Within DFT (LDA), strontium nitride fluoride (space group R-3m) is found to have a static dielectric constant of 23.
Cs3WO3F3 (space group R3) was studied in DFT-PBEsol, where its static dielectric constant equals 9.